Calculated properties

| crystal | space group | system | experiment | method | result |
|---|---|---|---|---|---|
| Mn$_5$O$_8$ | C2/m, no. 12 | - | - | the learned potential PET-OMATPES | energy above the crystal of the most stable alternative structure found, with both relaxed and evaluated by a machine-learned potential 73 meV atom⁻¹ |
| TcTi₄B₂As | I4/mcm, tetragonal | - | - | the RPA on formation and cohesion (on PBEsol's orbitals) | atomisation energy per atom within the random phase approximation (RPA) 5.65 eV atom⁻¹ |
| AcSnN | P21/c | - | - | r²SCAN+rVV10 | magnetic moment 0.00 Bohr magnetons per atom |
| Ti$_6$Ru$_9$Sn$_4$ | I-4, no. 82 | - | - | HSE06 | calculated bandgap energy 0.00 eV |
| CeRhGe | Pnma, no. 62 | - | - | r2SCAN | largest local moment 0.80 μ_B; J$_s$ 0.00 T; spin polarization ratio at the Fermi energy (absolute value) 0.0 %; FM stabilisation energy against the most favourable competing order -9 meV per magnetic atom |
| Ca2CoSiO6 | P21/c | - | - | r²SCAN+U | mass density 4.53 g/cm3; E$_{hull}$ (compound itself excluded from the hull) 191 meV atom⁻¹ |
| BiGeF5 | P21 | - | - | PBE | mass density 4.58 g/cm3; E$_{hull}$ (compound itself excluded from the hull) 12 meV atom⁻¹; E$_{coh}$ per atom 3.99 eV atom⁻¹ |
| Ti$_2$ReTc | Fm-3m, no. 225 | - | - | r2SCAN | mass density 10.61 g/cm3; E$_{coh}$ per atom 6.27 eV atom⁻¹; Fermi-level density of states 0.71 per eV per atom |
| LiTiCl$_4$ | C2, no. 5 | - | - | r²SCAN+rVV10 | cell volume per atom 21.4 Å3/atom |
| TlAl$_3$Te$_5$ | R3m, no. 160 | - | - | r2SCAN | formation energy -0.47 eV atom⁻¹ |
| Gd$_2$AuGe | Amm2, no. 38 | - | - | r2SCAN | cell volume per atom 24.4 Å3/atom |
| BaBi$_3$ | P6$_3$/mmc, no. 194 | - | - | r2SCAN | cell volume per atom 37.9 Å3/atom |
| alpha-BaAl$_2$Ge$_2$ | - | - | - | r2SCAN | mass density 4.64 g/cm3; E$_{hull}$ (compound itself excluded from the hull) -116 meV atom⁻¹; E$_{coh}$ per atom 3.89 eV atom⁻¹; Fermi-level density of states 0.051 per eV per atom |
| Bi$_2$PtO$_2$Br$_4$ | Pnnm, no. 58 | - | - | HSE06 | calculated bandgap energy 2.22 eV |
| MgZn$_2$AsP | P3m1, no. 156 | - | - | r²SCANh | formation energy -0.48 eV atom⁻¹ |
| MnF | R-3m | - | - | r²SCAN+U | largest local moment 4.10 μ_B; J$_s$ 0.00 T; FM stabilisation energy against the most favourable competing order -203 meV per magnetic atom |
| FeSbO$_3$ | R3m, no. 160 | - | - | r²SCAN+U | calculated bandgap energy 2.54 eV |
| Li$_2$TiGeO$_5$ | Pmn2$_1$, no. 31 | - | - | r2SCAN | cell volume per atom 10.7 Å3/atom |
| Ag3NbO4 | P2/c | - | - | r2SCAN | formation energy -1.33 eV atom⁻¹ |
| Cu$_2$BeSiSe$_4$ | I-4, no. 82 | - | - | r2SCAN | magnetic moment 0.00 Bohr magnetons per atom |
| Ca$_3$WO$_6$ | R3, no. 146 | - | Ca3WO6 (P21/c): formation enthalpy -2933 kJ/mol (298 K) | r²SCAN+U | formation energy -3.03 eV atom⁻¹ |
| Mn$_6$Ru$_2$Ag | I4/mmm, no. 139 | - | - | r2SCAN | largest local moment 3.85 μ_B; J$_s$ 0.00 T; spin polarization ratio at the Fermi energy (absolute value) 0.0 %; FM stabilisation energy against the most favourable competing order -315 meV per magnetic atom |
| Cr$_5$F$_{14}$ | P4/m, no. 83 | - | - | PBE | magnetic moment 0.00 Bohr magnetons per atom |
| MnNi3P2 | Pn-3m | double counting: fixed, kelvin: 600 | - | PBEsol+DMFT at 600 K with a fixed double counting | magnetic-ion character at the poorer band edge in DMFT, set to 0 if gapless or if a wide band determines the gap 0.0 % |
| BaBeSiO4 | P63 | - | - | HSE06 | calculated bandgap energy 6.51 eV |
| Mg$_3$InGaO$_6$ | R3m, no. 160 | - | - | HSE06 | calculated bandgap energy 3.79 eV |
| CaAu5 | F-43m | - | - | r2SCAN | magnetic moment 0.00 Bohr magnetons per atom |
| Nb$_4$Pd$_5$Sn$_5$ | I-4, no. 82 | - | - | r2SCAN | cell volume per atom 21.3 Å3/atom |
| CaNi$_5$Si$_3$ | Cmcm, no. 63 | compare: mixture | - | PBEsol against the same mixture | PBEsol decomposition energy ΔE$_{decomp}$ (compound minus competing-phase mixture) -2 meV atom⁻¹ |
| L21 GdPd$_2$Sn | - | - | - | r2SCAN | formation energy -0.83 eV atom⁻¹ |
| Li3VO4 | I-42m | - | - | r²SCANh | magnetic moment 0.00 Bohr magnetons per atom |
| LiCr$_2$BO$_8$ | P-4, no. 81 | - | - | r2SCAN | cell volume per atom 14.6 Å3/atom |